* Ga4PAs2Sb (Pm), neutral v_Ga (next to 3 As and 1 Sb), 32-atom host supercell, chemical potentials taken from the elemental phases: r2SCAN+rVV10 (remark: doubtful: it includes the strain energy of another functional's geometry) formation energy 2.55 eV
* Cu3AsS4 (P-43m), neutral Cl_i, 32-atom host supercell, chemical potentials taken from the elemental phases: vdW-DF2 (remark: doubtful: it includes the strain energy of another functional's geometry) formation energy 2.49 eV
* Y2Nb2C3 (P-1), neutral Nb_i, 35-atom host supercell, chemical potentials taken from the elemental phases: DFT-PBEsol formation energy 4.19 eV
* MnRh3Zn4 (P4/mmm), neutral v_Rh (8-fold site), 32-atom host supercell, chemical potentials taken from the elemental phases: r2SCAN+rVV10 formation energy 1.04 eV
* InAl3PAs3 (P3m1), neutral v_As (site 1 of 6), 48-atom host supercell, chemical potentials taken from the elemental phases: DFT-r2SCAN (remark: doubtful) formation energy 4.02 eV
* YInGeS4 (P21), neutral Y-on-In antisite, 28-atom cell, from the pure elements: PET-MAD-S 1.6 (machine-learned potential) formation energy -2.52 eV
* CdZn5SeTe5 (P3m1), neutral Se_Te (site 3 of 5), 36-atom host supercell, chemical potentials taken from the elemental phases: DFT-PBEsol formation energy -0.41 eV
* Ga2AlP3 (Pm), neutral Ga vacancy (site 4 of 4), 24-atom cell, from the pure elements: mBEEF (remark: doubtful: it includes the strain energy of another functional's geometry) formation energy 4.77 eV
* MnCoB2 (Pmc21), neutral Mn_Co, 32-atom host supercell, chemical potentials taken from the elemental phases: DFT-HSE06 (remark: doubtful: it includes the strain energy of another functional's geometry) formation energy -0.01 eV
* Sc2Ir5B4 (Fmmm), neutral v_Ir (site 2 of 3), 33-atom host supercell, chemical potentials taken from the elemental phases: DFT-PBEsol formation energy 2.68 eV
* WMo2S5Te, neutral v_S (site 2 of 5) in a sheet, 27-atom host supercell, chemical potentials taken from the elemental phases: SevenNet-0 (machine-learned potential) formation energy 2.72 eV
* Sc4BiAs2 (P21/m), neutral v_Sc (3-fold site), 28-atom host supercell, chemical potentials taken from the elemental phases: DFT-HSE06 (remark: doubtful: it includes the strain energy of another functional's geometry) formation energy 2.33 eV
* Co2AlGe (P4/mmm), neutral Al_Co, 32-atom host supercell, chemical potentials taken from the elemental phases: DFT-HSE06 (remark: doubtful: it includes the strain energy of another functional's geometry) formation energy 1.77 eV
* CrB-type HfPt, neutral v_Pt, in the hafnium-rich limit, using a cell of 24 atoms: DFT-PBEsol formation energy 1.30 eV
* ScZr3Zn8 (P3m1), neutral Sc_Zr (next to 12 Zn and 4 Zr), 36-atom host supercell, chemical potentials taken from the elemental phases: r2SCAN+D3(BJ) formation energy -0.06 eV
* Ga7P2As5 (Cm), neutral v_As (site 5 of 5), 28-atom host supercell, chemical potentials taken from the elemental phases: DFT-r2SCAN formation energy 3.77 eV